Calculated properties

DFT (PBEsol) predicts that Cu₂NiMn in I4/mmm, no. 139 has a net magnetization of 1.0 μB/atom.